DFT results

Within PBEsol+U, Mg2CdZnSe4 in #111 is found to have a lowest zone-center optical phonon frequency (negative if imaginary) of 51.24 1/cm, an average high-frequency dielectric constant of 5.938, a polarization-averaged long-wavelength refractive index of 2.437 and a birefringence Δn (n_e − n_o) of -0.031.
CuInBi in P63mc (on the lattice of AuInBi) was studied in PET-OMat-S (machine-learned potential), where its lowest zone-center optical phonon frequency (negative if imaginary) equals 20.07 1/cm.
PbSr3S4 in #123 was studied in SevenNet-l3i5 (machine-learned potential), where its lowest zone-center optical phonon frequency (negative if imaginary) equals 28.80 1/cm.
CrW2 in C2/m (on the lattice of VW2) was studied in PBEsol, where its lowest zone-center optical phonon frequency (negative if imaginary) equals 116.4 1/cm.
Within PET-OMAD-S (machine-learned potential), KLaSeTe in R3m is found to have a lowest zone-center optical phonon frequency (negative if imaginary) of 79.86 1/cm, a mean phonon thermal conductivity κ_ph at a temperature of 300 K of 1.333 W/m·K, a κ_lat ⊥ c at room temperature of 1.469 W/m·K, a lattice thermal conductivity κ_L along c at room temperature of 1.060 W/m·K and a κ_l,avg (300 K, no isotope scattering) of 1.341 W/m·K.
laitakarite (Bi4Se2S) (at 1.5 GPa) was studied in LDA, where its lowest zone-center optical phonon frequency (negative if imaginary) equals 36.95 1/cm.
Within r2SCAN, CuSn2 in Fm-3m is found to have a lowest zone-center optical phonon frequency (negative if imaginary) of 112.0 1/cm.
Within PET-OMat-S+D3(BJ) (machine-learned potential), Mg2Pb2SnS5 in #160 is found to have a lowest zone-center optical phonon frequency (negative if imaginary) of 38.29 1/cm.
Within r²SCAN+D3(BJ), Zr3S5Te in #156 (at 1.5 GPa) is found to have a lowest zone-center optical phonon frequency (negative if imaginary) of 27.62 1/cm.
Within PBEsol, In5Ga2P5As2 in #160 (-1.5% biaxial strain in the (0001) plane) is found to have a lowest zone-center optical phonon frequency (negative if imaginary) of 28.93 1/cm.
HfZrSnSe6 in #146 was studied in rVV10, where its lowest zone-center optical phonon frequency (negative if imaginary) equals 37.45 1/cm.
Within SevenNet-l3i5 (machine-learned potential), KMg2Cd2As3 in #166 is found to have a lowest zone-center optical phonon frequency (negative if imaginary) of 37.09 1/cm.
NiAgCu3 in #44 (+3% biaxial strain in the (001) plane) was studied in r2SCAN, where its lowest zone-center optical phonon frequency (negative if imaginary) equals 99.69 1/cm.
HfPtS4 in #164 (-2% biaxial strain in the (0001) plane) was studied in SevenNet-0+D3(BJ) (machine-learned potential), where its lowest zone-center optical phonon frequency (negative if imaginary) equals 23.06 1/cm.
Ag2SCl6 in #12 was studied in HISS, where its lowest zone-center optical phonon frequency (negative if imaginary) equals -92.04 1/cm.
Within r2SCAN, Cs3SO4Br in #215 is found to have a lowest zone-center optical phonon frequency (negative if imaginary) of -43.72 1/cm.
Ti3TaO in Pm-3m was studied in N12, where its lowest zone-center optical phonon frequency (negative if imaginary) equals 158.0 1/cm.
Rb2Ca2PAs in P4mm was studied in PET-OMat-S (machine-learned potential), where its lowest zone-center optical phonon frequency (negative if imaginary) equals 45.29 1/cm.
SrMgPtGe2 in #119 (+1.5% biaxial strain in the (001) plane) was studied in HSE06, where its lowest zone-center optical phonon frequency (negative if imaginary) equals 66.61 1/cm.
Within PBEsol, Hf2GaP in Cmcm is found to have a lowest zone-center optical phonon frequency (negative if imaginary) of 54.54 1/cm.
Within PBEsol, In5NP4 in R3m (-3% uniaxial strain along [0001]) is found to have a lowest zone-center optical phonon frequency (negative if imaginary) of 35.05 1/cm.
Na6OTe2 in Fm-3m was studied in N12, where its lowest zone-center optical phonon frequency (negative if imaginary) equals 22.21 1/cm.
Within HSE06, alpha-Ti in #194 (-2.4% biaxial strain in the (10-10) plane) is found to have a lowest zone-center optical phonon frequency (negative if imaginary) of 115.8 1/cm.
Within r2SCAN, Ba2SrCaO4 in #10 is found to have a lowest zone-center optical phonon frequency (negative if imaginary) of 63.15 1/cm, an average high-frequency dielectric constant of 3.787 and a polarization-averaged long-wavelength refractive index of 1.946.